According to DFT-r2SCAN, Hg3ZnS2Cl4 in P63mc has a formation energy per atom of -0.79 eV per atom.